| Compound | Space group | Method | Remark | ΔE_mix vs. Cc KSePS and Cc KSePTe [meV atom⁻¹] |
|---|---|---|---|---|
| K2Se2P2TeS | P1, no. 1 | GGA-PBEsol | doubtful: the cell and its end members may not have kept one structure | 11.98 |